Calculated properties

Compound, Symmetry, Case, Functional, Remark, Result
CaRuB, "P4/nmm, no. 129", -, rSCAN, -, DOS within ~0.4 eV of EF 0.553 states/eV per atom
Sc₂Ag₃, "I4/mmm, no. 139", "substitutional copper impurity at the silver site (Cu_Ag) (next to 9 Ag and 5 Sc), substituted fraction x = 1/15", optB88-vdW, -, DOS within ~0.4 eV of EF 0.736 states/eV per atom
CoTl2GeO6, R3, -, DFT-PBEsol, -, DOS within ~0.4 eV of EF 0.351 states/eV per atom; spin polarisation of the electronic states near the Fermi level -84.21 %; maximum site-projected spin moment 2.576 μ_B
gadolinium tetraboride, "P4/mbm, no. 127", "substitutional gallium impurity at the boron site (Ga_B) (site 3 of 3), substituted fraction x = 1/32", GAM, -, DOS within ~0.4 eV of EF 0.366 states/eV per atom; spin polarisation of the electronic states near the Fermi level -65.66 %; total spin moment ms of the cell 55.07 μ_B; maximum site-projected spin moment 6.693 μ_B
Sn₅Te₇, "P-3m1, no. 164", "substitutional phosphorus impurity at the tellurium site (P_Te) (site 1 of 4), substituted fraction x = 1/21", MS1, -, DOS within ~0.4 eV of EF 0.455 states/eV per atom
BaPd₆Ge₄, "P-6m2, no. 187", "neutral missing germanium atom (V_Ge) (9-fold site), calculated in a cell of 33 atoms", DFT-r2SCAN, -, DOS within ~0.4 eV of EF 0.398 states/eV per atom
Y₃Cu₈Ga, "Cm, no. 8", "substitutional zinc impurity at the copper site (Zn_Cu) (site 2 of 4), substituted fraction x = 1/24", DFT-r2SCAN, -, DOS within ~0.4 eV of EF 0.497 states/eV per atom
HfTaN, P4/nmm, "Zr substituting for Ta, 1 in 8", r²SCAN-L, -, DOS within ~0.4 eV of EF 0.465 states/eV per atom
TiNi3Si8, R-3m, "Co substituting for Ni (site 2 of 2), 1 in 12", DFT-HSE06, -, DOS within ~0.4 eV of EF 0.260 states/eV per atom
tantalum triselenide, "P2₁/m, no. 11", "substitutional magnesium impurity at the tantalum site (Mg_Ta) (site 2 of 2), substituted fraction x = 1/8", HSE12s, -, DOS within ~0.4 eV of EF 0.172 states/eV per atom
Pd₃Tl₂S₂, "R-3m, no. 166", "substitutional tin impurity at the thallium site (Sn_Tl) (8-fold site), substituted fraction x = 1/8", TM, -, DOS within ~0.4 eV of EF 0.514 states/eV per atom
SrPdP, P63/mmc, "S substituting for P, 1 in 8", vdW-DF3-opt1, doubtful, DOS within ~0.4 eV of EF 0.529 states/eV per atom
FeCo2Pt, P4/mmm, "neutral Fe vacancy, 32-atom cell", DFT-r2SCAN, -, DOS within ~0.4 eV of EF 0.734 states/eV per atom; spin polarisation of the electronic states near the Fermi level -66.34 %; total spin moment ms of the cell 55.1 μ_B; maximum site-projected spin moment 3.225 μ_B
Mg₄PtCu, "I422, no. 97", "neutral antisite platinum on the copper sublattice (Pt_Cu), calculated in a cell of 48 atoms", DFT-PBEsol, -, DOS within ~0.4 eV of EF 0.384 states/eV per atom
YAuSi, "P6₃/mmc, no. 194", "neutral antisite gold on the silicon sublattice (Au_Si), calculated in a cell of 24 atoms", DFT-r2SCAN, -, DOS within ~0.4 eV of EF 0.438 states/eV per atom
Sc₄Rh₂AuCu, "R-3m, no. 166", "substitutional cobalt impurity at the copper site (Co_Cu), substituted fraction x = 1/4", DFT-HSE06, -, DOS within ~0.4 eV of EF 0.463 states/eV per atom